DFT results

## elementary step BN(C(CH₃)(NCH₃))(CH₃)* → B* + Me-amd* over Ni(111), Me-amd: N,N'-dimethylacetamidinate
RPBE//rev-vdW-DF2 results
activation barrier from the adsorbed reactant: 2.06 eV

## 4H-SiC (P63mc), Sc on C's site, 4H polytype, hexagonal (h) C site, charge +1, Sc relaxed off the site, like an interstitial beside a vacancy, no free-carrier scattering, 1e20 defects/cm³, averaged over directions
PBEsol (partly with r2SCAN force constants) + T-matrix and Boltzmann transport results
remark: the same calculation in r2SCAN missed its lab check on dopants that give free carriers; the defect's scattering is probably a little low; from a small supercell, whose images affect the defect strongly
reduction of the lattice thermal conductivity at 300 K: 62 %
added thermal resistivity at 300 K: 3.8 m K/kW

## otherwise uncovered germanium (001) surface with 2×1 periodicity, reaction I* + H* → HI(g) (recombinative desorption) at facing atoms of two dimer rows (Ge-I and Ge-H), 2.56 nm² simulation cell
HSE06-D3(BJ)//r2SCAN+rVV10 results
remark: not checked against measurements
reaction energy (to the separated products): 2.00 eV

## a-InGaZnO (In:Ga:Zn = 2:2:1), Ga atom (bonded to 4 O; 2.68 Å from the defect) at interstitial H (charge -1; as H on metal; nearest metals In at 1.8 Å, In at 1.9 Å, Ga at 2.7 Å, Ga at 3.2 Å and In at 3.4 Å)
HSE06 on r2SCAN geometries results
remark: such values missed their lab check; a learned potential made the glass; usually not the lowest form at this charge; the sign means little, as η is near 1
quadrupole coupling C_Q of ⁷¹Ga: -13.1 MHz

## cubic Ir (iridium) (Fm3̄m, cubic), free-standing (100) nanofilm (thickness 4.04 nm), 21 ML, T = 300 K, I ∥ [011]
PBEsol + non-self-consistent spin-orbit coupling on rescaled r2SCAN geometries results
remark: not checked against measurements; a lower magnetic state may have been missed
ballistic conductance per width (Fermi level shifted by -0.2 eV): 77.1 G₀/nm
ballistic conductance per width (Fermi level shifted by -0.1 eV): 78.2 G₀/nm
ballistic conductance per width (Fermi level shifted by +0.1 eV): 80.1 G₀/nm
ballistic conductance per width (Fermi level shifted by +0.2 eV): 80.2 G₀/nm

## the Σ5 (430)/(100)[001] asymmetric tilt grain boundary in bcc Mo
r²SCAN results
remark: this method missed its lab check
grain boundary energy: 2.156 J/m²
excess volume per area: 0.25 Å

## gas-phase reaction CoBr → Co + Br
ωB97M-V//PBE0-D3(BJ) results
bond dissociation enthalpy at 298 K: 290.2 kJ/mol
Gibbs energy of reaction at 298 K and 1 bar: 260 kJ/mol
Gibbs energy of reaction at 500 K and 1 bar: 240 kJ/mol
Gibbs energy of reaction at 700 K and 1 bar: 219 kJ/mol

## orthorhombic Hf0.5Zr0.5O2(100) on amorphous Al2O3, O atom (bonded to 3 Al at 1.75 to 2.01 Å; 2.0 Å into the amorphous Al2O3 from the interface) in a stack
HSE06 ΔSCF results
remark: atoms' shifts narrowly missed their lab check; one small model of the interface; the alloy is an ordered stand-in; includes this model's interface dipole
core-level O 1s binding-energy shift (relative to the mean line inside the orthorhombic Hf0.5Zr0.5O2): 0.30 eV

## the second transition state in the aqueous cleavage of the Si-N bond of Si(OSiH3)(NH2)2-NHSiH3 (a cluster model of silicon oxynitride) by water, 3 further explicit waters, in pure water, associative path; at this point: H transfer
B3LYP-D4/C-PCM results
Si-N distance (bond to the leaving group): 1.912 Å
magnitude of the imaginary frequency: 886 cm-1

## the gas-phase ion-pair formation e⁻ + Ge(OH)(acac) → Ge(OH)⁺ + acac⁻ + e⁻, acac: acetylacetonato
B2GP-PLYP-D3(BJ)//ωB97X-D3(BJ) results
remark: not checked against measurements
thermochemical threshold energy at 0 K: 8.21 eV

## beta-silicon nitride, Ga incorporated on the Si sublattice, charge -1, atom: N with 2 Si at 1.68 Å and 1 Ga at 1.88 Å, 1.9 Å from the defect
r²SCAN results
Bader charge of N (ground state): -2.16 e
change in the Bader charge of N (from the perfect crystal): 0.17 e

## anatase TiO₂/SnO₂ (001) superlattice, 1/1 cation-layer stacking, stress-free
PBEsol results
remark: not checked against measurements
energy relative to 0.5 anatase TiO2 + 0.5 rutile SnO2: 229.9 meV per formula unit

## a-InGaZnO (In:Ga:Zn = 4:2:3), In atom (neighbours O at 2.12, 2.19, 2.21, 2.24 and 2.30 Å; H at 1.83 Å; nearest metal Ga at 3.14 Å; 1.83 Å from the defect) at interstitial H (charge -1; as H on metal; nearest metals In at 1.8 Å, In at 2.1 Å, Zn at 2.5 Å, Ga at 2.5 Å and Zn at 3.2 Å)
r²SCAN results
remark: not checked against measurements; a learned potential made the glass; usually not the lowest form at this charge; without the cell's charged background, about 0.2 eV higher per unit of positive charge; with the core hole its sign may differ
initial-state In 1s binding-energy shift (relative to its element's mean in the defect-free film): -0.07 eV
initial-state In 1s binding-energy shift (relative to the same atom without the defect): -0.19 eV

## a-HfO₂ (6.7 OH/nm²), reaction [C6H5N]H* + Hf(NEtMe)4 → [C6H5N]Hf(NEtMe)3* + HNEtMe (Hf(NEtMe)4 = tetrakis(ethylmethylamido)hafnium) at a full inhibitor layer of aniline (bound by aniline + OH* → C6H6N* + H2O; 4.2 per nm²), 1.19 nm² periodic slab model
r2SCAN+rVV10 results
remark: not checked against measurements; a higher saddle may lie on the way; an unconfirmed saddle; one patch of a glass that a learned potential made
transition-state energy (relative to the separated reactants): 1.49 eV

## CSL Σ5 symmetric tilt grain boundary on (210), tilt axis [001], in fcc Rh
RPBE results
remark: the same calculation in r2SCAN missed its lab check
grain boundary energy: 1.318 J/m²

## InGaZnO₄ in the amorphous phase, O atom (neighbours Ga at 2.03 Å (which has 5 O), Zn at 2.06 Å (4 O), In at 2.09 Å (5 O), In at 2.32 Å (6 O); 2.78 Å from the defect) at an O vacancy holding one H (charge +1; as H on metal; the missing O was bonded to 1 In, 1 Ga and 2 Zn; nearest metals Ga at 1.9 Å, In at 2.3 Å, Zn at 2.6 Å, Zn at 3.1 Å and In at 3.6 Å)
r²SCAN results
remark: not checked against measurements; a learned potential made the glass; includes a lasting rearrangement of the glass; without the cell's charged background, about 0.2 eV higher per unit of positive charge; with the core hole its sign may differ
initial-state O 1s binding-energy shift (relative to its element's mean in the defect-free film): 0.17 eV
initial-state O 1s binding-energy shift (relative to the same atom without the defect): 0.58 eV